DFT results

compound, space group, case, theory, remark, result
Ag12 Ge1 O16 S2 Sn1, I-4m2, -, r2SCAN, -, reflectance at 589 nm 18.66 %; refractive index at 589 nm 2.435; extinction coefficient at 589 nm 0.418; refractive index at 193 nm 1.746; extinction coefficient at 193 nm 0.637
Al1 Lu1 N1 Y2, P4/mmm, -, PBEsol, -, reflectance at 589 nm 57.99 %; refractive index at 589 nm 3.939; extinction coefficient at 589 nm 3.621; refractive index at 193 nm 1.259; extinction coefficient at 193 nm 1.585
C1 Mo1 N1 Ta1, P-3m1, -, r2SCAN, -, reflectance at 589 nm 54.73 %; refractive index at 589 nm 3.484; extinction coefficient at 589 nm 3.268; refractive index at 193 nm 2.071; extinction coefficient at 193 nm 1.877
Hf4 P5, I4/m, -, TPSS, -, reflectance at 589 nm 41.33 %; refractive index at 589 nm 3.418; extinction coefficient at 589 nm 1.946; refractive index at 193 nm 1.709; extinction coefficient at 193 nm 2.329
Au1 Co1 In6 Ni1 Pd1, Pm, -, BEEF-vdW, -, reflectance at 589 nm 60.70 %; refractive index at 589 nm 3.462; extinction coefficient at 589 nm 3.915; refractive index at 193 nm 0.887; extinction coefficient at 193 nm 1.980
Sn3PbSe2Te2, Imm2, -, PBEsol, -, reflectance at 589 nm 70.86 %; refractive index at 589 nm 4.034; extinction coefficient at 589 nm 5.481; refractive index at 193 nm 1.373; extinction coefficient at 193 nm 1.926
Mo1 S8 W2 Zr1, Pmm2, -, r2SCAN+D3(BJ), -, reflectance at 589 nm 32.96 %; refractive index at 589 nm 3.557; refractive index at 193 nm 2.280; extinction coefficient at 193 nm 2.219
Ca6PtO8, Fm-3m, "neutral O interstitial, 30-atom cell", r2SCAN, -, reflectance at 589 nm 12.99 %; refractive index at 589 nm 2.127; extinction coefficient at 589 nm 0.000; refractive index at 193 nm 1.662; extinction coefficient at 193 nm 1.432
Ca2 Co1 Mo1 O6, I4/m, -, PBEsol, -, reflectance at 589 nm 13.25 %; refractive index at 589 nm 2.068; extinction coefficient at 589 nm 0.351; refractive index at 193 nm 1.922; extinction coefficient at 193 nm 0.957
Cu1 Fe2 Ti2 Zr1, I4mm, -, r2SCAN, -, reflectance at 589 nm 53.71 %; refractive index at 589 nm 3.844; extinction coefficient at 589 nm 3.123; refractive index at 193 nm 0.955; extinction coefficient at 193 nm 2.446
In5CN4, I4/m, -, r2SCAN, -, reflectance at 589 nm 17.43 %; refractive index at 589 nm 2.325; extinction coefficient at 589 nm 0.455; refractive index at 193 nm 1.488; extinction coefficient at 193 nm 2.244
In1 N1 O1 Zn1, Pca2₁, -, HSE06, -, reflectance at 589 nm 16.48 %; refractive index at 589 nm 2.270; extinction coefficient at 589 nm 0.423; refractive index at 193 nm 2.120; extinction coefficient at 193 nm 1.056
Ga4 Mn7 Ni1 V4, P-43m, -, r2SCAN, doubtful, reflectance at 589 nm 49.45 %; refractive index at 589 nm 3.291; extinction coefficient at 589 nm 2.762; refractive index at 193 nm 1.481; extinction coefficient at 193 nm 2.009
rutile SnO₂, -, "Ge on the O site (GeO), dopant: Ge, 25%", mTASK, -, reflectance at 589 nm 30.24 %; extinction coefficient at 589 nm 1.435; refractive index at 193 nm 1.637; extinction coefficient at 193 nm 1.026
CoNi3Mn4, Im-3m, -, r2SCAN, -, reflectance at 589 nm 48.64 %; refractive index at 589 nm 2.987; extinction coefficient at 589 nm 2.715; refractive index at 193 nm 0.900; extinction coefficient at 193 nm 1.799
Cr2CoGe, F-43m, -, PBEsol, doubtful, reflectance at 589 nm 65.59 %; refractive index at 589 nm 4.843; extinction coefficient at 589 nm 4.707; refractive index at 193 nm 1.440; extinction coefficient at 193 nm 2.051